[DFT-HSE06] rubidium palladium fluoride (Rb2PdF5) (P4/mmm, #123), at 5 gigapascals: density of states within about 0.2 eV of the Fermi energy = 0.052 states/eV per atom
[DFT-r2SCAN] Sr2Ru4Si2AsP (Amm2), -2% uniaxial strain along [010]: density of states within about 0.2 eV of the Fermi energy = 0.448 states/eV per atom, total energy per atom referenced to zero strain = 5.964 meV per atom, σ (uniaxial, tension positive) = -5.049 GPa
[DFT-PBEsol] TaS2F (Imma, #74): density of states within about 0.2 eV of the Fermi energy = 0.177 states/eV per atom, Hill shear modulus = 45.72 GPa, Hill-averaged Young's modulus = 118.3 GPa, Poisson's ratio (Hill) = 0.294, isotropic aggregate V_P = 5.712 km s⁻¹, polycrystalline shear wave velocity = 3.087 km s⁻¹
[PBEsol+SOC] zirconium cobalt arsenide (ZrCo2As2) (I4/mmm, #139), lattice fixed to that of ZrCo2P2: density of states within about 0.2 eV of the Fermi energy = 0.509 states/eV per atom, maximum atom-resolved spin moment = 0.481 μ_B, magnitude of the largest atomic orbital magnetic moment = 0.024 μ_B
[DFT-HSE06] fcc palladium, uniaxial strain ε = +1.2% along [110]: density of states within about 0.2 eV of the Fermi energy = 1.505 states/eV per atom, avg. Fermi velocity v_F = 3.736 10⁵ m/s
[DFT-HSE06] Ti-W-Al compound TiWAl (I4mm, #107): density of states within about 0.2 eV of the Fermi energy = 0.723 states/eV per atom, avg. Fermi velocity v_F = 3.445 10⁵ m/s
[vdW-DF-cx] HfZr3Ge2N2 (P3m1), on the lattice of HfZr3Sn2N2: density of states within about 0.2 eV of the Fermi energy = 0.421 states/eV per atom
[DFT (LDA)] palladium indium antimonide (PdInSb) (Fmmm, #69), lattice fixed to that of AgInSb: density of states within about 0.2 eV of the Fermi energy = 0.443 states/eV per atom
[DFT-r2SCAN] Ru-Ag compound RuAg (P3m1, #156): density of states within about 0.2 eV of the Fermi energy = 0.788 states/eV per atom, electron spin polarization in an energy window around E_F = -15.72 %, maximum atom-resolved spin moment = 1.234 μ_B, Drude plasma energy ħω_p averaged over directions = 6.028 eV, in-plane Drude plasma frequency = 6.753 eV, c-axis Drude plasma frequency = 4.220 eV
[optB88-vdW] rock-salt boron monophosphide: density of states within about 0.2 eV of the Fermi energy = 0.383 states/eV per atom, avg. Fermi velocity v_F = 11.05 10⁵ m/s
[LDA (VWN)] zirconium tantalum carbide (ZrTaC) (R3m, #160): density of states within about 0.2 eV of the Fermi energy = 0.643 states/eV per atom, avg. Fermi velocity v_F = 3.981 10⁵ m/s
[vdW-DF3-opt1] V2HfSiC4 (P3m1, #156): density of states within about 0.2 eV of the Fermi energy = 0.441 states/eV per atom